Calculations on a C atom (in C2H7InNO; bonded to 3 H and N; one of 2 alike) of the adsorbed product of the step O-In(NMe2)2* + H2O → O-In(NMe2)(OH)* + HNMe2 (earlier: In(NMe2)3 monomer binds at O-H and loses NMe2 as HNMe2) on hydroxylated w-ZnO(0001) with a bridging OH coverage of 5.6 nm⁻² (adsorbed at an areal density of 0.92/nm²) with r2SCAN on r2SCAN+rVV10 geometries (remark: the slab has an unscreened polarization field; the product may have lower forms) yield a ground-state partial charge on C from Bader analysis of 0.35 e, a Bader charge on core-ionised C, counting the hole's positive charge of -0.79 e, a screening electrons gained by the adsorbate with the core hole (Bader count, which overstates charge transfer) of 0.18 and a max–min spread in initial-state C 1s chemical shifts among like atoms of 0.08 eV. With RPBE, we obtain for interstitial carbon diffusion in cobalt (P6₃/mmc, No. 194) (FM, at the highest saddle point for 3D diffusion, C coordinated by 4 Co) a QTAIM atomic charge q(C) of -0.74 e, a Bader atomic volume of carbon of 7.8 Å3, a C site moment, m(C) of 0.10 μB and a change in total magnetic moment relative to the perfect crystal of -2.9 μB. Calculations on aluminum-site yttrium adjacent to aluminum-site carbon in α-alumina (charge +1, atom: C with 3 O at 1.30 Å and 1 Y at 3.12 Å, part of the defect) with r2SCAN yield a ground-state q_Bader(C) of 2.32 e. With r2SCAN on r2SCAN+rVV10 geometries, we obtain for a C atom (in CH3In; bonded to 3 H and In) of the adsorbed product of the step O-H* + O-InMe2* → (O)2InMe* + CH4 (earlier: InMe3 binds at O-H and loses Me as CH4) on hydroxylated rutile SnO₂(110), 4.7 OH_t and 4.7 OH_b per nm² (adsorbed at an areal density of 0.78/nm²) (remark: the product may have lower forms) a ground-state partial charge on C from Bader analysis of -0.33 e, a Bader charge on core-ionised C, counting the hole's positive charge of -1.20 e and a screening electrons gained by the adsorbate with the core hole (Bader count, which overstates charge transfer) of 0.25. Calculations on a C atom (bonded to 3 H and Si; one of 6 alike) of intact adsorbed SiMe3(NHSiMe3) on pristine Si₀.₅Ge₀.₅(100) with buckled dimers in a p(2×2) arrangement (adsorbed at an areal density of 0.82/nm²) with r2SCAN on r2SCAN+rVV10 geometries (remark: one random arrangement of the alloy) yield a ground-state partial charge on C from Bader analysis of -0.74 e, a Bader charge on core-ionised C, counting the hole's positive charge of -1.42 e, a screening electrons gained by the adsorbate with the core hole (Bader count, which overstates charge transfer) of 0.15 and a max–min spread in initial-state C 1s chemical shifts among like atoms of 0.43 eV. Calculations on a C atom (bonded to 3 H and C) of intact adsorbed Pt(MeCp)Me3 on clean Ru(0001) (adsorbed at an areal density of 0.99/nm²) with r2SCAN on r2SCAN+rVV10 geometries (remark: partly dissociated, with a bond stretched by over 18%; at best metastable, as a reacted form is lower) yield a ground-state partial charge on C from Bader analysis of -0.03 e. Calculations on a C atom (bonded to 3 F and C; one of 2 alike) of intact adsorbed hexafluoroacetylacetone (enol) on hydroxylated monoclinic HfO2(-111), with 2.3 terminal OH, 2.3 bridging OH and 2.3 H2O per nm² (coverage 0.76 per nm²) with r2SCAN on r2SCAN+rVV10 geometries (remark: at best metastable, as a reacted form is lower; a bond of the surface opens) yield a ground-state partial charge on C from Bader analysis of 1.83 e, a Bader charge on core-ionised C, counting the hole's positive charge of 0.92 e, a screening electrons gained by the adsorbate with the core hole (Bader count, which overstates charge transfer) of 0.19 and a max–min spread in initial-state C 1s chemical shifts among like atoms of 0.05 eV. With r2SCAN on r2SCAN+rVV10 geometries, we obtain for a C atom (in CH3; bonded to 3 H, and to Si of the surface) of reacted AlMe2(OiPr) (split into C4H10AlClO (with Cl from the slab, with no bond to the surface) and CH3 (on Si)) on Si(111) with a full monolayer of Cl, one bound to each top Si atom (adsorbed at an areal density of 0.87/nm²) (remark: other products may be lower) a ground-state partial charge on C from Bader analysis of -0.82 e, a Bader charge on core-ionised C, counting the hole's positive charge of -1.45 e and a screening electrons gained by the adsorbate with the core hole (Bader count, which overstates charge transfer) of 0.31. Calculations on a C atom (bonded to 3 H and C; one of 4 alike) of intact adsorbed Hf(NEtMe)4 on adsorbate-free β-Si₃N₄(0001) (adsorbed at an areal density of 0.67/nm²) with r2SCAN on r2SCAN+rVV10 geometries (remark: the surface is metastable, as it has a lower form; partly dissociated, with a bond stretched by over 18%) yield a ground-state partial charge on C from Bader analysis of -0.04 e, a Bader charge on core-ionised C, counting the hole's positive charge of -1.11 e, a screening electrons gained by the adsorbate with the core hole (Bader count, which overstates charge transfer) of 0.13 and a max–min spread in initial-state C 1s chemical shifts among like atoms of 0.25 eV. With r2SCAN on r2SCAN+rVV10 geometries, we obtain for a C atom (in CHNiO2; bonded to H, 2 O and Ni) of the adsorbed product of the step O-Ni(C5H5)* + HCOOH → O-Ni(O2CH)* + CpH (earlier: NiCp2 binds at O-H and loses Cp as CpH) on SiO₂(101) (α-cristobalite, single SiOH: 4.9 nm⁻²) (adsorbed at an areal density of 0.61/nm²) (remark: the product may have lower forms) a ground-state partial charge on C from Bader analysis of 1.66 e. With r2SCAN on r2SCAN+rVV10 geometries, we obtain for a C atom (bonded to H, N and C, and to C of the surface; one of 2 alike) of intact adsorbed pyridine on clean 4H-SiC(112̄0) surface (adsorbed at an areal density of 0.93/nm²) a ground-state partial charge on C from Bader analysis of 0.36 e, a Bader charge on core-ionised C, counting the hole's positive charge of -0.69 e, a screening electrons gained by the adsorbate with the core hole (Bader count, which overstates charge transfer) of 0.68 and a max–min spread in initial-state C 1s chemical shifts among like atoms of 0.22 eV. Calculations on a C atom (in C9H15Pt; bonded to 3 C and Pt) of the adsorbed product of the step Pt(MeCp)Me3 → C9H15Pt* + H* (Pt(MeCp)Me3 dissociates at a C-H bond of the ring's methyl) on bare Pt(111) (coverage 0.94 per nm²) with r2SCAN on r2SCAN+rVV10 geometries (remark: the program warned about the relaxation's electronic state; the product may have lower forms) yield a ground-state partial charge on C from Bader analysis of -0.11 e, a Bader charge on core-ionised C, counting the hole's positive charge of -1.18 e and a screening electrons gained by the adsorbate with the core hole (Bader count, which overstates charge transfer) of 0.79. With r2SCAN on r2SCAN+rVV10 geometries, we obtain for a C atom (in C3H7AlO; bonded to 3 H and C; one of 2 alike) of the adsorbed product of the step O-H* + O-AlMe(OiPr)* → (O)2Al(OiPr)* + CH4 (earlier: AlMe2(OiPr) monomer binds at O-H and loses Me as CH4) on hydroxylated hexagonal La₂O₃(0001) with a surface OH concentration of 10.0 × 10¹⁴ cm⁻² (adsorbed at an areal density of 0.83/nm²) (remark: one of several forms of this termination; the surface is metastable, as it has a lower form; the product may have lower forms; a little less sure, as it converged slowly) a Bader charge on core-ionised C, counting the hole's positive charge of -1.07 e and a screening electrons gained by the adsorbate with the core hole (Bader count, which overstates charge transfer) of 0.08. With r2SCAN on r2SCAN+rVV10 geometries, we obtain for a C atom (bonded to H and 2 C) of intact adsorbed acetylacetone (enol) on clean In₂O₃(111) (bixbyite, space group Ia-3) (adsorbed at an areal density of 0.56/nm²) (remark: at best metastable, as a reacted form is lower) a ground-state partial charge on C from Bader analysis of 0.03 e, a Bader charge on core-ionised C, counting the hole's positive charge of -1.23 e and a screening electrons gained by the adsorbate with the core hole (Bader count, which overstates charge transfer) of 0.24. With r2SCAN on r2SCAN+rVV10 geometries, we obtain for a C atom (bonded to H, N and C; one of 2 alike) of intact adsorbed pyrrole on pristine (101) facet of anatase TiO₂ (adsorbed at an areal density of 0.86/nm²) a ground-state partial charge on C from Bader analysis of 0.37 e, a Bader charge on core-ionised C, counting the hole's positive charge of -0.78 e, a screening electrons gained by the adsorbate with the core hole (Bader count, which overstates charge transfer) of 0.13 and a max–min spread in initial-state C 1s chemical shifts among like atoms of 0.08 eV. Calculations on a C atom (in C6H8N, which has no bond to the surface; bonded to H and 2 C; one of 5 alike) of reacted aniline (turned into C6H8N (with H from the slab, with no bond to the surface)) on GaN(0001), with OH on three in four of the top Ga atoms and H2O on the rest (coverage 0.95 per nm²) with r2SCAN on r2SCAN+rVV10 geometries (remark: the slab has an unscreened polarization field; the surface is metastable, as it has a lower form; other products may be lower) yield a ground-state partial charge on C from Bader analysis of 0.06 e, a Bader charge on core-ionised C, counting the hole's positive charge of -1.24 e, a screening electrons gained by the adsorbate with the core hole (Bader count, which overstates charge transfer) of 0.08 and a max–min spread in initial-state C 1s chemical shifts among like atoms of 0.19 eV. With r2SCAN, we obtain for C on O's site next to Ga on Hf's site in HfZrO4 (Pc) (polar orthorhombic phase, Hf and Zr in alternate (001) planes, charge -3, on the O site with 2 Hf at 2.12 to 2.24 Å and 2 Zr at 2.15 to 2.26 Å, atom: C with 1 Ga at 1.94 Å, 2 Zr at 2.15 to 2.19 Å and 1 Hf at 2.18 Å, part of the defect) a ground-state q_Bader(C) of -1.68 e. With r2SCAN on r2SCAN+rVV10 geometries, we obtain for a C atom (in CO; bonded to O, and to Ir of the surface; one of 2 alike) of reacted dicobalt hexacarbonyl tert-butylacetylene (split into C10H9Co2O4 (on Ir), 2 × CO (on Ir) and H (on Ir)) on clean Ir(111) (adsorbed at an areal density of 0.63/nm²) (remark: other products may be lower) a ground-state partial charge on C from Bader analysis of 0.96 e, a Bader charge on core-ionised C, counting the hole's positive charge of 0.25 e and a screening electrons gained by the adsorbate with the core hole (Bader count, which overstates charge transfer) of 1.13. Calculations on a C atom (bonded to 2 H and 2 C; one of 2 alike) of intact adsorbed (di-sec-butylamino)silane on bare Cu(111) (coverage 1.14 per nm²) with r2SCAN on r2SCAN+rVV10 geometries yield a ground-state partial charge on C from Bader analysis of 0.02 e, a Bader charge on core-ionised C, counting the hole's positive charge of -1.07 e and a screening electrons gained by the adsorbate with the core hole (Bader count, which overstates charge transfer) of 0.47. With r2SCAN on r2SCAN+rVV10 geometries, we obtain for a C atom (in C5H7O2; bonded to H and 2 C, and to C of the surface) of reacted acetylacetone (enol) (split into C5H7O2 (on C) and H (on C)) on symmetrically dimerized bare diamond(100)(2×1) surface (adsorbed at an areal density of 0.99/nm²) (remark: other products may be lower) a ground-state partial charge on C from Bader analysis of -0.03 e, a Bader charge on core-ionised C, counting the hole's positive charge of -1.01 e and a screening electrons gained by the adsorbate with the core hole (Bader count, which overstates charge transfer) of 0.73. With r2SCAN on r2SCAN+rVV10 geometries, we obtain for a C atom (bonded to 3 H and C; one of 3 alike) of intact adsorbed AlEt3 on bare MgO(100) (coverage 0.71 per nm²) a ground-state partial charge on C from Bader analysis of 0.09 e, a Bader charge on core-ionised C, counting the hole's positive charge of -1.06 e, a screening electrons gained by the adsorbate with the core hole (Bader count, which overstates charge transfer) of 0.10 and a max–min spread in initial-state C 1s chemical shifts among like atoms of 0.13 eV. With r2SCAN, we obtain for a carbon interstitial defect in diniobium nitride (P3̄1m, No. 162) (ground-state site, C displaces host N from its site, 6-fold Nb coordination, ejected N off the lattice) a QTAIM atomic charge q(C) of -1.88 e and a Bader atomic volume of carbon of 10.8 Å3. With r2SCAN on r2SCAN+rVV10 geometries, we obtain for a C atom (in CH3O3S, which has no bond to the surface; bonded to 3 H and S) of reacted MeSO3H (split into CH3O3S (with no bond to the surface) and H (on N)) on TiN(111), with a full layer of NH in the places of the next N (coverage 1.08 per nm²) (remark: an idealized termination; other products may be lower) a ground-state partial charge on C from Bader analysis of -0.15 e.